Computed values

formula & symmetry & case & theory & remark & enthalpy of formation [eV atom⁻¹] & observed \\
\hline
GaInN$_{4}$Sc$_{2}$ & P3m1, trigonal & ordered P3m1 structure with 30% unlike-atom pairs & DFT-PBE & - & -0.88 & - \\
GeZnO2 & Pmc21 & - & WC & - & -1.38 & - \\
ZrVMn & Imma & - & SevenNet-0 (machine-learned potential) & - & -0.15 & - \\
TaMoN2 & Imm2 & - & DFT-PBE & - & -0.76 & - \\
Nb3Zn & Pmm2 & - & revTPSS & doubtful: it includes the strain energy of another functional's geometry & 0.14 & - \\
SnTe$_{3}$Zn$_{2}$ & I4/mmm, tetragonal & - & PBE+rVV10L & doubtful: it includes the strain energy of another functional's geometry & -0.18 & - \\
Ta4NbC5 & R-3m & - & optB88-vdW & doubtful: it includes the strain energy of another functional's geometry & -0.71 & - \\
N$_{5}$W$_{3}$Zr$_{2}$ & R$\bar{3}$m, rhombohedral & - & DFT-PBE & - & -0.58 & - \\
CdO$_{4}$WZn & Pmc2$_{1}$, orthorhombic & - & DFT-PBEsol & - & -1.43 & - \\
WC-type vanadium(III) nitride & P$\bar{6}$m2, hexagonal & - & MACE-MPA-0 (machine-learned potential) & - & -0.99 & VN (Fm-3m): formation enthalpy -217.2 kJ/mol, or -1.126 eV/atom (298 K) \\
CsLiO$_{6}$Ta$_{2}$ & Pmm2, orthorhombic & - & MACE-MPA-0 (machine-learned potential) & doubtful: it relaxed to a cell whose proportions differ from the given one's by over 8% & -2.75 & - \\
AlBiO2Te & I4mm & - & DFT-r2SCAN & doubtful: it includes the strain energy of another functional's geometry & -1.42 & - \\
Si$_{2}$Sn & P3m1, trigonal & - & MS2 & doubtful: it includes the strain energy of another functional's geometry & 0.19 & - \\
InGa5P3As3 & Pm & - & DFT-PBE & doubtful: it includes the strain energy of another functional's geometry & -0.34 & - \\
CMoNNb & P3m1, trigonal & - & DFT-r2SCAN & doubtful: it includes the strain energy of another functional's geometry & -0.52 & - \\
SeTe$_{2}$Zn$_{3}$ & P$\bar{3}$m1, trigonal & - & DFT-PBEsol & - & -0.23 & - \\